According to DFT-LDA, a germanium-on-indium substitution (site 1 of 2) in InGaAlN₃ (Cm) (1 in 6) (remark: doubtful: it includes the strain energy of another functional's geometry) has a substitutional energy of 0.28 eV. According to PET-OMat-S (machine-learned potential), zinc blende Si₀.₅Ge₀.₅ has an atomic volume of 22.0 Å³ per atom. At the DFT (PBEsol) level, As substituting for C (next to 2 Si and 2 Sn) in SnSi3C4 (Amm2) (1 in 16) shows an a of 3.230 Å, a b-axis length of 6.531 Å, a lattice parameter c of 9.218 Å, an average bond length at the dopant site (4 nearest neighbors) of 2.310 Å and a relative change in volume per atom of 4.364 %. According to DFT (PBE), a neutral molybdenum vacancy defect in a sheet of MoSTe (under +1% of biaxial strain in its plane, 36-atom cell) (remark: doubtful) has a conduction band minimum below the vacuum level of 4.33 eV. According to PET-MAD-S 1.6 (machine-learned potential), C14 Laves phase KAu2 (P63/mmc) has a formation energy per atom of -0.33 eV per atom. At the r2SCAN meta-GGA level, a two-dimensional structure of Hf₂TiSe₆ (C2/m) (2 layers) shows a computed smallest valence-to-conduction band gap at the same k-point of 0.202 eV. According to LDA+U, CuSn3O4 (P4mm) has a DOS near EF (about ±0.4 eV) of 0.199 states/eV per atom. According to r²SCAN+rVV10, Cs4LiAgV2O8 (Cm) (remark: doubtful) has a me* of 4.15 m_0. At the PBE+D3(BJ) level, a sheet of In2SeS (P-3m1) (1 layer) shows a formation energy per atom of -0.48 eV per atom. At the r2SCAN meta-GGA level, V substituting for Y in YPtSb (F-43m) (25% V) shows a net spin magnetisation per cell of 1.997 μB and a highest spin moment of any atom of 2.074 μB. According to DFT (PBE), a (112̄0) slab of Pb₂SnS₂Se (P3m1) (8.5 Å film) has an average nearest-neighbor distance of 2.730 Å, a film thickness (nucleus to nucleus) of 6.579 Å and a shortest interatomic contact of 2.633 Å. At the DFT (PBEsol) level, a nickel-on-cobalt substitution in FeSi-type CoSi (1 in 16) shows an a of 4.390 Å, an average bond length at the dopant site (13 nearest neighbors) of 2.520 Å and a relative change in volume per atom of 0.224 %.